According to r²SCAN, MgOHF (P2_12_12_1, No. 19) has a conduction-band effective mass along c of 0.47 m_0, an electron effective mass me* along the b direction of 0.48 m_0 and an electron effective mass along [100] of 0.49 m_0.
At the r²SCAN level, BiAg2YSe4 (P2/m, No. 10) shows an electron effective mass me* along the b direction of 0.14 m_0, an electron effective mass at 12° from [10−1] of 0.27 m_0 and an electron effective mass at 14° from [101] of 0.33 m_0.
According to r2SCAN+rVV10, ZnGa2Te2S2 (P1) has an electron effective mass at 15° from [01−1] of 0.18 m_0, an effective mass mn* for electrons 18° away from the a axis of 0.24 m_0 and an electron effective mass at 10° from [111] of 0.35 m_0.
At the r2SCAN+rVV10 level, C6H7BrO4 (P2_1, No. 4) shows an electron effective mass me* along the b direction of 5.5 m_0 and an electron effective mass at 3° from [101] of 19 m_0.
According to r2SCAN+rVV10, KLiNpCl6 (P-31c) has a me* in the ab plane of 40 m_0.
At the r2SCAN+U+rVV10 level, Fe2PbI8 (C2/m, No. 12) shows an electron effective mass me* along the b direction of 3.5 m_0, an electron effective mass along a direction 19° from [001] of 24 m_0 and an effective electron mass at 19° to the a* axis of 40 m_0.
At the r²SCAN level, RuGd2O6 (C2/c, No. 15) shows an electron effective mass along a direction 6° from [001] of 5.4 m_0.
At the r²SCAN level, CrAgGeS3 (Cmcm, No. 63) shows an electron effective mass me* along the b direction of 1.2 m_0, a conduction-band effective mass along c of 1.2 m_0 and an electron effective mass along [100] of 1.2 m_0.